Calculated properties

Crystal & Theory & Remark & Result \\
\hline
P63/mmc Tm(10-11) on Fm-3m CaF2(111) & r2SCAN+rVV10 & this method failed a lab check: work of separation & work of interfacial separation 0.894 J/m^2 \\
P4mm BaTiO$_{3}$(110)/P2$_{1}$/c Ca$_{3}$WO$_{6}$(010) stack, fit 2 & r2SCAN+rVV10 & - & work of interfacial separation 2.46 J/m^2; shortest interatomic distance across the interface 1.86 Å; dipole-induced potential shift at the interface 0.0346 eV \\
Fm-3m Au(111)/Pmc2$_{1}$ AlGaN$_{2}$(100) [wurtzite (11-20)] stack, fit 3 & r2SCAN+rVV10 & this method failed a lab check: work of separation & work of interfacial separation 1.37 J/m^2 \\
Fm-3m TiN(100) on P42/mnm Ti2N(110) & r2SCAN+rVV10 & - & work of interfacial separation 3.44 J/m^2; shortest interatomic distance across the interface 1.95 Å; Φ(TiN) − Φ(Ti$_{2}$N) -0.550 eV \\
Fm-3m BaS(100) on Pa-3 RuTe2(100) & r2SCAN+rVV10 & - & work of interfacial separation 0.400 J/m^2; shortest interatomic distance across the interface 3.48 Å; dipole-induced potential shift at the interface -0.704 eV \\
P-3m1 MgBr$_{2}$(0001)/F-43m InSb(110) stack & r2SCAN+rVV10 & - & work of interfacial separation 0.137 J/m^2; shortest interatomic distance across the interface 3.66 Å; dipole-induced potential shift at the interface -0.114 eV \\
P6$_{3}$/mmc Lu(10-10)/Fm-3m LiF(100) stack & r2SCAN+rVV10 & this method failed a lab check: work of separation & work of interfacial separation 0.575 J/m^2 \\
Fm-3m CaTe(100)/Fm-3m BaTe(100) stack & r2SCAN+rVV10 & - & work of interfacial separation 0.341 J/m^2; shortest interatomic distance across the interface 3.53 Å; dipole-induced potential shift at the interface 0.224 eV \\
P-6m2 GaSe(0001)/P2$_{1}$/c LaVO$_{4}$(010) stack, fit 2 & r2SCAN+rVV10 & - & work of interfacial separation 0.277 J/m^2; shortest interatomic distance across the interface 3.01 Å; dipole-induced potential shift at the interface -0.168 eV \\
LaCrO₃(100) deposited on GaAs(110) & r2SCAN+rVV10 & - & work of interfacial separation 1.45 J/m^2; shortest interatomic distance across the interface 1.95 Å; dipole-induced potential shift at the interface -1.61 eV \\
Fm-3m CeO$_{2}$(111)/C222$_{1}$ Y$_{3}$TaO$_{7}$(110) stack & r2SCAN+rVV10 & - & work of interfacial separation 2.06 J/m^2; shortest interatomic distance across the interface 2.21 Å; dipole-induced potential shift at the interface 0.450 eV \\
P6$_{3}$mc CdS(10-10)/P-42$_{1}$m BaS$_{3}$(100) stack & r2SCAN+rVV10 & - & work of interfacial separation 0.932 J/m^2; shortest interatomic distance across the interface 2.57 Å; dipole-induced potential shift at the interface 0.345 eV \\
Fm-3m NbC(100)/Pnma Ni$_{2}$Si(100) stack & r2SCAN+rVV10 & - & work of interfacial separation 3.46 J/m^2; shortest interatomic distance across the interface 1.84 Å; Φ(NbC) − Φ(Ni$_{2}$Si) -0.875 eV \\
Fm-3m BaSe(100) on I41/amd Mg2NF(001) & r2SCAN+rVV10 & - & work of interfacial separation 0.541 J/m^2; shortest interatomic distance across the interface 2.74 Å; dipole-induced potential shift at the interface -0.213 eV \\
P-3m1 MgCl$_{2}$(0001)/Pna2$_{1}$ ZnCl$_{2}$(010) stack & r2SCAN+rVV10 & - & work of interfacial separation 0.135 J/m^2; shortest interatomic distance across the interface 3.39 Å; dipole-induced potential shift at the interface -0.122 eV \\
R-3m PtCoO2(0001) on Cmc21 Al4CO4(110) & r2SCAN+rVV10 & this method failed a lab check: work of separation & work of interfacial separation 2.64 J/m^2 \\